DFT results

Al2 Cu1 Pt2 Ru1 (space group P-4m2), neutral Al self-interstitial (Al_{i}), 24-atom supercell, referenced to the pure elements
functional: r2SCAN
formation enthalpy: -3.02 eV

Ag1 Ca1 Zn4 (space group F-43m), neutral Ca-on-Ag antisite (Ca_{Ag}), 24-atom supercell, referenced to the pure elements
functional: LDA
remark: doubtful: it includes the strain energy of another functional's geometry
formation enthalpy: -0.77 eV

Cd3HgZn2Te6 (space group P1), neutral Te vacancy (site 6 of 6), 36-atom cell, from the pure elements
functional: PBEsol
formation enthalpy: 1.72 eV

C5 Nb2 Ti3 (space group R-3m), neutral C monovacancy (V_{C}) (site 3 of 3), 40-atom supercell, referenced to the pure elements
functional: HSE06
remark: doubtful: it includes the strain energy of another functional's geometry
formation enthalpy: 0.82 eV

NpAsSe (space group P4/nmm), neutral Se vacancy, 24-atom cell, from the pure elements
functional: PET-OMat-S (machine-learned potential)
formation enthalpy: 3.29 eV

Al3 Co2 Ni1 (space group P4/mmm), neutral N interstitial (N_{i}), 24-atom supercell, referenced to the pure elements
functional: PET-OMat-S (machine-learned potential)
formation enthalpy: 1.49 eV

I1 Sb1 Zn1 (space group Cmcm), neutral I-on-Zn antisite (I_{Zn}), 30-atom supercell, referenced to the pure elements
functional: PET-OMat-S+D3(BJ) (machine-learned potential)
formation enthalpy: 1.29 eV

Fe1 P4 Ru1 (space group P2/m), neutral Ru monovacancy (V_{Ru}), 24-atom supercell, referenced to the pure elements
functional: MS-B86bl
remark: doubtful: it includes the strain energy of another functional's geometry
formation enthalpy: 4.23 eV

In4P2AsSb (space group Pm), neutral P vacancy (site 4 of 4), 32-atom cell, from the pure elements
functional: AM05
remark: doubtful: it includes the strain energy of another functional's geometry
formation enthalpy: 2.13 eV

C5 Ta1 Ti4 (space group I4/m), neutral Ti monovacancy (V_{Ti}), 30-atom supercell, referenced to the pure elements
functional: HSE06
remark: doubtful: it includes the strain energy of another functional's geometry
formation enthalpy: 9.02 eV

As1 In8 P6 Sb1 (space group Pm), neutral Sb-on-In antisite (Sb_{In}) (site 3 of 8), 32-atom supercell, referenced to the pure elements
functional: r2SCAN
formation enthalpy: 1.97 eV

Hf1 Zn3 Zr2 (space group P4/mmm), neutral Zr-on-Hf antisite (Zr_{Hf}), 24-atom supercell, referenced to the pure elements
functional: LDA
remark: doubtful: it includes the strain energy of another functional's geometry
formation enthalpy: -0.19 eV

Al1 O6 Sr2 Ti1 (space group Fm-3m), neutral Sr monovacancy (V_{Sr}), 40-atom supercell, referenced to the pure elements
functional: MACE-MPA-0 (machine-learned potential)
formation enthalpy: 8.05 eV

Al10 Cu1 Mo1 (space group P-1), neutral Cu-on-Al antisite (Cu_{Al}) (next to 10 Al, 1 Cu and 1 Mo), 36-atom supercell, referenced to the pure elements
functional: PBEsol
formation enthalpy: -0.42 eV

Mg3HgZn4Te8 (space group P3m1), neutral Zn vacancy (site 1 of 4), 48-atom cell, from the pure elements
functional: SevenNet-0 (machine-learned potential)
formation enthalpy: 1.75 eV

SnGe5N8 (space group I-4), neutral Sn-on-Ge antisite (site 2 of 2), 28-atom cell, from the pure elements
functional: PBEsol+D3(BJ)
remark: doubtful: it includes the strain energy of another functional's geometry
formation enthalpy: 0.42 eV

O9 Pb3 Sn2 Ti1 (space group P3m1), neutral Sn monovacancy (V_{Sn}) (site 1 of 2), 30-atom supercell, referenced to the pure elements
functional: SevenNet-l3i5 (machine-learned potential)
formation enthalpy: 8.49 eV

ordered WS0.5Se1.5 (space group P3m1), neutral Se-on-S antisite (Se_{S}) (site 2 of 2), 48-atom supercell, referenced to the pure elements
functional: PET-OMat-S (machine-learned potential)
remark: doubtful: it includes the strain energy of another functional's geometry
formation enthalpy: 0.42 eV

Al2 Au3 Ga1 (space group P2_1/m), neutral Au monovacancy (V_{Au}) (next to 3 Al, 3 Au and 3 Ga), 24-atom supercell, referenced to the pure elements
functional: SevenNet-l3i5 (machine-learned potential)
formation enthalpy: 0.95 eV

Al1 Nb1 O5 Sr1 (space group C2/c), neutral Sr self-interstitial (Sr_{i}), 32-atom supercell, referenced to the pure elements
functional: r2SCAN
formation enthalpy: 1.09 eV

Al3 Zn2 (space group P-3m1), neutral Zn-on-Al antisite (Zn_{Al}) (next to 6 Al and 6 Zn), 35-atom supercell, Al-rich conditions
functional: PBEsol
formation enthalpy: -0.03 eV

Co3 Cu1 Ge4 Y2 (space group P-4m2), neutral B interstitial (B_{i}), 30-atom supercell, referenced to the pure elements
functional: PBEsol
formation enthalpy: 1.21 eV

Bi4 Sb2 Se1 Te8 (space group P3m1), neutral Te monovacancy (V_{Te}) (site 2 of 8), 45-atom supercell, referenced to the pure elements
functional: rVV10
formation enthalpy: 1.70 eV

Ir7 V1 (space group Fm-3m), neutral N interstitial (N_{i}), 32-atom supercell, Ir-rich conditions
functional: MACE-MPA-0 (machine-learned potential)
formation enthalpy: 2.26 eV

CuTi4InSe8 (space group I-4m2), neutral Se vacancy (next to 1 In and 3 Ti), 28-atom cell, from the pure elements
functional: r2SCAN
formation enthalpy: 1.96 eV

Al3 As5 In3 P1 (space group R3), neutral In monovacancy (V_{In}), 24-atom supercell, referenced to the pure elements
functional: r2SCAN+D3(BJ)
remark: doubtful: it includes the strain energy of another functional's geometry
formation enthalpy: 4.07 eV

Cr1 N4 Ti2 Zr1 (space group I4/mmm), neutral Zr monovacancy (V_{Zr}), 32-atom supercell, referenced to the pure elements
functional: r2SCAN
formation enthalpy: 3.48 eV

Al1 In2 N4 Sc1 (space group R-3m), neutral N monovacancy (V_{N}) (next to 3 In and 3 Sc), 32-atom supercell, referenced to the pure elements
functional: r2SCAN
formation enthalpy: 3.37 eV

Br3 Sb1 Sr3 (space group Pm-3m), neutral Sb-on-Br antisite (Sb_{Br}), 28-atom supercell, referenced to the pure elements
functional: vdW-DF-cx
formation enthalpy: 4.49 eV

Ga7AlP7As (space group Cm), neutral P vacancy (site 6 of 7), 32-atom cell, from the pure elements
functional: r2SCAN+D3(BJ)-ATM
formation enthalpy: 3.71 eV

O12 Sr4 Ta1 Ti3 (space group Im-3m), neutral O monovacancy (V_{O}) (next to 2 Ti), 40-atom supercell, referenced to the pure elements
functional: PBEsol
formation enthalpy: 6.05 eV

Sc3Ni8In (space group R3m), neutral Ni-on-Sc antisite (next to 12 Ni and 4 Sc), 36-atom cell, from the pure elements
functional: PBEsol
remark: doubtful: it relaxed to a cell whose proportions differ from the given one's by over 8%
formation enthalpy: 1.18 eV